Calculated properties

amorphous Si3N4 with 4.3×10¹⁴ cm⁻² NH2 and 4.3×10¹⁴ cm⁻² NH, reaction N-H* + MoO2Cl2 → N-MoO2Cl* + HCl at a full inhibitor layer of CF3COOH (bound by CF3COOH + NH2* → C2O2F3* + NH3; 3.4 per nm²), 1.16 nm² cell, gas at 10 Pa by transition-state theory on r2SCAN+rVV10 (remark: not checked against measurements; its edge-sharing tetrahedra may be unusually reactive; one patch of a glass that a learned potential made; the slab has a lower form; with estimated vibrations) => log10 of the site-normalized net reaction rate in s⁻¹ at 250 °C, with competing channels neglected -5.7, log10 of the site-normalized net reaction rate in s⁻¹ at 400 °C, with competing channels neglected -4.6, log10 of the site-normalized net reaction rate in s⁻¹ at 550 °C, with competing channels neglected -3.8